Q: What does r2SCAN with HSE06 band edges give for an interstitial cobalt atom in sinoite (disilicon dinitride oxide) (remark: a lower state may be missing; a charge may not be stable; such peaks were too low in GaN)?
A: The emission peak if radiative (hole capture at charge 0) is 2.42 eV.

Task: estimate the r2SCAN with HSE06 band edges result for cerium incorporated on the zirconium sublattice in monoclinic zirconium dioxide (remark: such peaks were too low in GaN; not checked against measurements).
Answer: emission peak if radiative (hole capture at charge -1) 2.95 eV

Q: What does r2SCAN with HSE06 band edges give for copper incorporated on the silicon sublattice in alpha-quartz silicon dioxide (remark: an unsure finite-size correction; such peaks were too low in GaN; this method missed its lab check on levels)?
A: The emission peak if radiative (hole capture at charge -2) is 4.03 eV.

Task: estimate the r2SCAN with HSE06 band edges result for gallium incorporated on the tantalum sublattice in B-tantala (remark: such peaks were too low in GaN).
Answer: emission peak if radiative (electron capture at charge -1) 2.03 eV

Task: estimate the r2SCAN with HSE06 band edges result for an interstitial sodium atom in ferroelectric lithium tantalate (No. 161) (remark: a lower state may be missing; the guest may have taken a host atom's site; such peaks were too low in GaN).
Answer: emission peak if radiative (hole capture at charge 0) 3.81 eV

Task: estimate the r2SCAN with HSE06 band edges result for nitrogen incorporated on the oxygen sublattice in indium gallium zinc oxide (ZnInGaO4) (No. 160) (lattice site of multiplicity 3 and Wyckoff letter a, bonded to 3 Ga, bond lengths averaging 1.91 Å) (remark: such peaks were too low in GaN; this method missed its lab check on levels).
Answer: emission peak if radiative (hole capture at charge -1) 1.57 eV

Task: estimate the r2SCAN with HSE06 band edges result for an interstitial tungsten atom in hafnia (HfO2) (No. 29) (remark: a lower state may be missing; an unsure finite-size correction; a charge may not be stable; such peaks were too low in GaN).
Answer: emission peak if radiative (electron capture at charge +4) 2.52 eV

Task: estimate the r2SCAN with HSE06 band edges result for carbon incorporated on the nitrogen sublattice in alpha-silicon nitride (lattice site of multiplicity 2 and Wyckoff letter a, bonded to 3 Si, bond lengths averaging 1.73 Å) (remark: such peaks were too low in GaN; this method missed its lab check on levels).
Answer: emission peak if radiative (electron capture at charge 0) 2.58 eV

Q: What does r2SCAN with HSE06 band edges give for phosphorus incorporated on the oxygen sublattice in ordered Hf0.5Zr0.5O2 (No. 2) (ordered alloy, Wyckoff 2i, site environment 1 Hf + 2 Zr + 1 O, d_avg = 2.20 Å) (remark: such peaks were too low in GaN; this method missed its lab check on levels)?
A: The emission peak if radiative (hole capture at charge -1) is 2.18 eV.

Task: estimate the r2SCAN with HSE06 band edges result for an interstitial chromium atom in ordered In0.125Al0.875N (No. 8) (ordered phase of the alloy) (remark: a lower state may be missing; an unsure finite-size correction; such peaks were too low in GaN).
Answer: emission peak if radiative (electron capture at charge +3) 1.73 eV

Task: estimate the r2SCAN with HSE06 band edges result for iridium incorporated on the silicon sublattice in 4H-silicon carbide (at the 2b Wyckoff position with 4 C nearest neighbours, average distance 1.89 Å) (remark: such peaks were too low in GaN).
Answer: emission peak if radiative (hole capture at charge 0) 1.64 eV

Task: estimate the r2SCAN with HSE06 band edges result for arsenic incorporated on the cadmium sublattice in zinc-blende cadmium sulphide (remark: a charge may not be stable; such peaks were too low in GaN).
Answer: emission peak if radiative (electron capture at charge +2) 1.33 eV

Task: estimate the r2SCAN with HSE06 band edges result for an interstitial ruthenium atom in B3 aluminium phosphide (remark: a lower state may be missing; such peaks were too low in GaN).
Answer: emission peak if radiative (electron capture at charge +2) 1.12 eV

Q: What does r2SCAN with HSE06 band edges give for cobalt incorporated on the titanium sublattice in tetragonal BTO (remark: the perfect host is probably unstable at 0 K; such peaks were too low in GaN; this method missed its lab check on levels)?
A: The emission peak if radiative (electron capture at charge -1) is 0.76 eV.